DFT results

Compound	Symmetry	Functional	Result
RhPtAu2	P4mm	DFT-r2SCAN	average QTAIM charge of Rh 0.23 e; average QTAIM charge of Pt -0.13 e; average QTAIM charge of Au -0.05 e
monoclinic Br2Pb3Po2	No. 12	DFT-HSE06	computed VBM–CBM gap 1.13 eV
rhombohedral LiMo2O6Ta	No. 146	DFT-HSE06	maximum absolute local magnetic moment on Mo (atomic-sphere integration) 1.71 μ_B
hexagonal Pd2SbTe2	No. 194	r2SCAN+rVV10	computed VBM–CBM gap 0.00 eV
tetragonal Bi2ZnTiO6 (bismuth zinc titanate)	No. 107	DFT-r2SCAN	E above hull 50 meV per atom; energy of cohesion 4.72 eV per atom; crystal density 7.82 g/cm³; spin-orbit-corrected formation energy per atom -1.848 eV per atom
cubic Nb6PdRh	No. 200	DFT-r2SCAN	N_4d(E_F) of Nb in states/(eV·Nb atom) 0.85; N_4d(E_F) of Rh in states/(eV·Rh atom) 0.43; N_4d(E_F) of Pd in states/(eV·Pd atom) 0.60
hexagonal Mn3SbTe3	No. 176	r2SCAN+rVV10	highest spin moment in any atom-centred sphere 3.95 μ_B
triclinic AuBaS6	No. 2	r2SCAN+rVV10 shifted to the HSE06 gap	computed optical absorption onset relative to E_g 0.27 eV; direct absorption onset at α = 10 μm⁻¹ 0.86 eV; ideal solar conversion efficiency of a 0.5 micron thick PV cell without phonon-assisted absorption 14.7 %